Calculated properties

Formula  Space group  Theory  ρ [g/cc]  Energy relative to competing phases [meV atom⁻¹]  Atomization energy per atom [eV atom⁻¹]
InBa₃S₄Cl  No. 140  DFT (r2SCAN)  4.48  -10  4.51